DFT results

compound, symmetry, case, functional, result
hexagonal intermetallic ZrAu3Al2, "P6_3/mmc, no. 194", "In substitutional on Au (11-fold site), 1 in 18", LDA, density of states within about 0.4 eV of the Fermi energy 0.411 states/eV per atom
hexagonal Ca2AgZn2P3 (calcium silver zinc phosphide), "P6_3/mmc, no. 194", "neutral Ag-site vacancy, 48-atom cell", r²SCAN, average outward breathing displacement of the defect's nearest neighbours -0.101 Å; greatest distance moved by any host atom 0.126 Å